crystal	space group	case	method	remark	result
ZrSiO4	I41/amd	vacancy of O, charge +1, spin 1/2, about Cs symmetry, nucleus: O with 1 Si at 1.66 Å and 2 Zr at 2.16 to 2.27 Å, 3.92 Å from the atom with the most spin	DD-PBE0 on HSE06 geometries	this charge is never the stable one; the sign means little, as η is near 1	¹⁷O quadrupole coupling constant 3.58 MHz
unmodified platinum (111)	-	ordered monolayer of the alkyne C10H18 (R-C≡CH → RCC* + ½ H2, R = octyl), coverage 4.28 molecules nm⁻², 2 per surface cell	rev-vdW-DF2	this kind of calculation missed its lab check; such changes were mostly too negative	change in work function after coating (Δφ) -2.52 eV
the product complex of the gas-phase ligand exchange TaBr5 + GeH4 → TaHBr4 + GeH3Br	-	singlet	ωB97M-V//ωB97X-D3(BJ)	not checked against measurements	relative enthalpy at 298 K (vs. separated reactants) 11.2 kJ/mol
tetragonal GeO2	-	Cr incorporated on the Ge sublattice, N↑ − N↓ equivalent to 1 μB at q = +1 and 2 μB at q = 0	HSE06 hybrid DFT	-	mass-weighted atomic displacement between the relaxed +1 and 0 charge states 0.90 amu^½ Å; maximum atomic displacement between charge states +1 and 0 0.05 Å
O2* → 2O* step on Ir(211) precovered with hexafluoroacetylacetonate (hfac) at 1.6 per nm²	-	1.82 nm² cell, hfac: hexafluoroacetylacetonate	harmonic transition-state theory on r2SCAN+rVV10//rev-vdW-DF2	the same calculation in rev-vdW-DF2 missed its lab check on clean surfaces' barriers; any barrier to entering the layer is left out	log₁₀ of the reaction probability per gas-surface collision at 300 °C, without blocking by the layer 0.0
amorphous In-Ga mixed oxide with a molar In-to-Ga ratio of 1:2	-	O atom (bonded to 1 In and 2 Ga; 3.56 Å from the defect) at an O vacancy holding one H (charge -1; as H on metal; the missing O was bonded to 1 In and 2 Ga; nearest metals Ga at 1.6 Å, In at 1.7 Å, Ga at 2.1 Å, Ga at 3.2 Å and Ga at 3.8 Å)	r2SCAN meta-GGA	not checked against measurements; a learned potential made the glass; metals trap two of the electrons, and in HSE06 such forms are almost never as stable as charge +1; without the cell's charged background, about 0.2 eV higher per unit of positive charge; with the core hole its sign may differ	initial-state ΔBE(O 1s) vs. the O mean in the defect-free film -0.31 eV; O 1s binding energy shift without final-state effects, relative to the same atom in the absence of the defect -0.10 eV
V_O–H complex near the a-Al2O3/1L-WSe2 interface	-	1.7 Å deep in a-Al2O3, measured from interface 1	HSE06+D3(BJ)	one site in one model; shallow levels aren't counted	most stable charge state from VBM to CBM of ML WSe2 1 e
CF2 adsorbed on Cu(100), with half a layer of Cl in fourfold hollows (c(2×2))	-	coverage 0.99 per nm², intact	rev-vdW-DF2	a bond of the surface opens	shortest C(adsorbate)-Cu(surface) bond length 2.02 Å
SiHI2CH3 + Al(CH3)3 → SiI2(CH3)2 + AlH(CH3)2 (gas-phase ligand exchange)	-	-	ωB97M-V//ωB97X-D3(BJ)	not checked against measurements	H(products) − H(reactants) at 298 K -13.3 kJ/mol; reaction Gibbs free energy (T = 100 °C, p = 1 bar) -10.9 kJ/mol; reaction Gibbs free energy (T = 200 °C, p = 1 bar) -10.7 kJ/mol; reaction Gibbs free energy (T = 300 °C, p = 1 bar) -10.5 kJ/mol; reaction Gibbs free energy (T = 400 °C, p = 1 bar) -10.3 kJ/mol
first transition state in the aqueous cleavage of the Si-O bond of Si(OH)3-OH by OH⁻	-	2 further explicit waters, etchant at 1 mol/L, associative path; at this point: Si-O forms	B3LYP-D4/C-PCM	-	Si–O(leaving group) distance 1.651 Å; magnitude of the unstable-mode frequency 202 1/cm; r(Si–O, forming) 2.354 Å; angle between the incoming and leaving groups at the reaction center 83 deg
uncovered GaN(10-10)	-	band of the antisymmetric C-H stretch of CH3 bonded to N (the highest in wavenumber of 3 such; 2 modes per cell) at the reacting site after the step Hf(NMe2)4 → Hf(NMe2)3* + NMe2*, computational cell 1.0 nm² in area	rev-vdW-DF2	the product may have lower forms	harmonic band position averaged over modes with intensities as weights 3052 1/cm
RhSi	Pnma, orthorhombic	solute Cu atoms, element-rich limits at μi = μi(pure element) or where a vacancy formation energy reaches zero, other compounds neglected	PBEsol on r2SCAN geometries	not checked against measurements	Rh-rich equilibrium activation enthalpy of interstitial diffusion, with its most stable site as the zero of energy 2.23 eV; Si-rich equilibrium activation enthalpy of interstitial diffusion, with its most stable site as the zero of energy 3.16 eV
a Si vacancy near the interface of Si2N2O on Si(001)	-	0.9 Å into the Si from interface 1, at a site bonded to 2 N + 2 Si	HSE06 hybrid DFT	one site in one model; the carrier is trapped on other atoms nearby; its rebonding leaves an atom further out short of a bond	total spin moment in charge state +1 1 Bohr magnetons; shortest distance between neighboring atoms across the vacancy, N-Si, charge state +1 1.76 Å; largest Hirshfeld atomic magnetic moment, on Si, in charge state +1 0.23 Bohr magnetons
WSi2	I4/mmm, tetragonal	P interstitial migration, via kick-out of Si by P, along the fastest diffusion direction, [001]	PBEsol + harmonic transition-state theory on rescaled r2SCAN geometries and vibrations	not checked against measurements; most of the impurity would be trapped at vacancies, so a measured diffusivity would be lower; reaching this path from the most stable site may cost more	log₁₀ D (D in m²/s) at 100 °C -20.6; log₁₀ D (D in m²/s) at 400 °C -14.1; log₁₀ D (D in m²/s) at 800 °C -11.1; diffusion activation energy Q (from the slope of the Arrhenius plot at 400 °C) 1.08 eV; common logarithm of the diffusion frequency factor D₀ in m²/s at 400 °C -6.0
H-occupied O vacancy in amorphous In-W oxide with In:W = 5:1	-	q = 0, d(H–In) = 1.86 Å, 2.01 Å, d_min(H···O) = 2.66 Å	r2SCAN meta-GGA	a learned potential made the glass	Bader atomic charge of H -0.47 e
F on S's site in free-standing monolayer MoS2 (2H) under 4% biaxial tension	-	-	HSE06 hybrid DFT	such sites, shapes and spins missed their lab check	spin magnetic moment per supercell, charge state +1 0.0 Bohr magnetons; shortest F–Mo bond length, charge state +1 2.25 Å; QB(F) at q = +1 -0.73 e; spin magnetic moment per supercell, charge state 0 1 Bohr magnetons; shortest F–Mo bond length, charge state 0 2.15 Å; QB(F) at q = 0 -0.74 e